Crystal & Symmetry & System & Method & Remark & Result & lab value \\
\hline
C$_{12}$H$_{12}$N$_{2}$Te$_{2}$ & P$\bar{1}$ & - & rVV10 & without LO-TO splitting & highest-frequency Γ mode without LO–TO splitting 3115 cm⁻¹ & - \\
BaCu4P2 & R-3m & - & hybrid DFT (HSE06) & - & electronic DOS in a window of about ±0.2 eV centered on the Fermi energy 0.134 states/eV per atom & - \\
Co$_{2}$LaNSi & Cmcm & - & DFT-PBEsol & - & formation enthalpy -0.83 eV per atom & - \\
Cr$_{3}$Cu$_{2}$SbSe$_{8}$ & R$\bar{3}$m & ferromagnetic alignment & WC & - & calculated band-gap energy 0.00 eV & - \\
AlCdGaSe$_{3}$Te & P1 & - & DFT-PBEsol & - & hole effective mass (harmonic mean over directions) 0.316 m_0; G$_{H}$ 18.92 GPa; polycrystalline Young's modulus (Hill) 48.02 GPa; polycrystalline Poisson's ratio ν (Hill average) 0.269; longitudinal acoustic velocity (polycrystalline average) 3.444 km/s & - \\
Al$_{3}$CoCu$_{2}$ & P$\bar{3}$m1 & - & LDA (VWN) & - & electronic DOS in a window of about ±0.2 eV centered on the Fermi energy 0.289 states/eV per atom & - \\
chalcopyrite CdP$_{2}$Sn & I$\bar{4}$2d & - & B3PW91 & - & calculated min. direct gap 1.471 eV & band gap 1.16 eV (chalcopyrite) \\
AlRu$_{3}$Ti$_{4}$ & Pmmm & - & DFT (r2SCAN) & - & electronic DOS in a window of about ±0.2 eV centered on the Fermi energy 0.435 states/eV per atom & - \\
NbPtAg3Pd & P1 & - & DFT (LDA) & doubtful: it includes the strain energy of another functional's geometry & formation enthalpy -0.08 eV per atom & - \\
Bi$_{2}$Fe & I4/mcm & ↑↑↓↓ spin order & OFR2 & - & calculated band-gap energy 0.00 eV & - \\
In$_{2}$Sn$_{7}$ & P$\bar{3}$1m & - & PBEsol+D3(BJ) & - & electronic DOS in a window of about ±0.2 eV centered on the Fermi energy 0.441 states/eV per atom & - \\
AlMo$_{8}$NiTi$_{2}$ & P$\bar{1}$ & - & PET-OMat-S (machine-learned potential) & - & G$_{H}$ 59.92 GPa; polycrystalline Young's modulus (Hill) 162.9 GPa; polycrystalline Poisson's ratio ν (Hill average) 0.359; longitudinal acoustic velocity (polycrystalline average) 5.649 km/s; polycrystalline transverse sound velocity 2.650 km/s; Debye characteristic temperature from elastic data 357.1 K & - \\
BaNiSn$_{2}$ & Cmcm & - & hybrid DFT (HSE06) & - & formation enthalpy -0.52 eV per atom & - \\
B$_{2}$GaLuO$_{6}$ & R$\bar{3}$ & - & DFT (r2SCAN) & - & K$_{0}$ 184 GPa & - \\
C$_{2}$Hf$_{3}$ & P4/mbm & - & DFT-PBEsol & - & volume 13.3 Å³/atom & - \\
CHf$_{2}$Sn MAX phase & - & - & DFT (r2SCAN) & - & volume 17.3 Å³/atom & - \\
Hf$_{3}$Se$_{8}$Ta & R$\bar{3}$m & - & r2SCAN+D3(BJ) & - & calculated density 7.538 g/cm³; average nearest-neighbor distance 2.625 angstrom; lattice constant a 7.348 angstrom; cell parameter along the c axis 19.05 angstrom; average Ta-site bond length (6 nearest neighbors) 2.607 angstrom & - \\
Al$_{4}$CoNi$_{4}$Ru$_{2}$ & P3m1 & - & AM05 & - & magnetic moment per atom 0.07 μB/atom & - \\
CaMgCo2Si2 & P-3m1 & at 3 GPa & DFT (r2SCAN) & - & electronic DOS in a window of about ±0.2 eV centered on the Fermi energy 0.323 states/eV per atom; spin polarization P close to the Fermi level 29.68 %; largest atomic spin magnetic moment 0.594 μB & - \\
CuInTe$_{2}$ & Pmn2$_{1}$ & biaxial ε$_{∥}$ = +3%, (001) plane & DFT (r2SCAN) & - & E(ε) − E(0) 8.980 meV atom⁻¹; mean in-plane stress (negative in compression) 1.517 GPa & - \\
NiGa2S4 & C2/m & -4.5% biaxial strain in the (001) plane & LDA (VWN) & - & magnetic moment per atom 0.00 μB/atom & - \\
As$_{4}$In$_{5}$N & I4/mmm & - & DFT-PBEsol & - & calculated band-gap energy 0.00 eV & - \\
Cd$_{6}$PbSe$_{6}$SnTe$_{2}$ & Pm & same cell size and shape as SnPbGe$_{6}$Se$_{6}$Te$_{2}$ & DFT-PBEsol & - & calculated band-gap energy 0.00 eV & - \\
C$_{4}$H$_{12}$I$_{2}$CuN$_{20}$ & P4nc & - & rVV10 & - & volume 12.3 Å³/atom & - \\
Hf3Sn & Pm-3n & - & hybrid DFT (HSE06) & - & K$_{0}$ 115 GPa & - \\
USn & P63/mmc & - & DFT (LDA) & doubtful: it includes the strain energy of another functional's geometry & energy relative to the P4/mmm phase 416.8 meV atom⁻¹ & - \\
As$_{4}$In$_{7}$Sb$_{3}$ & R3 & - & hybrid DFT (HSE06) & - & formation enthalpy -0.30 eV per atom & - \\
AgFe$_{2}$SbTe$_{4}$ & I$\bar{4}$2m & - & DFT (r2SCAN) & not the ground state; doubtful: two programs disagree under PBEsol & cell parameter along the c axis 12.53 angstrom; average Fe-site bond length (4 nearest neighbors) 2.619 angstrom & - \\
AsCs$_{2}$F$_{6}$K & Fm$\bar{3}$m & - & N12-SX & - & volume 19.9 Å³/atom & - \\
IrLu$_{3}$O$_{6}$ & R$\bar{3}$ & - & MS1 & doubtful & hole effective mass (harmonic mean over directions) 2.396 m_0 & - \\
CaN$_{6}$ & Fddd & biaxial ε$_{∥}$ = -2.4%, (100) plane & DFT (LDA) & - & electron effective mass m* 0.81 m_0 & - \\
B$_{3}$N$_{4}$Sb & Cm & - & DFT (r2SCAN) & - & electronic DOS in a window of about ±0.2 eV centered on the Fermi energy 0.144 states/eV per atom & - \\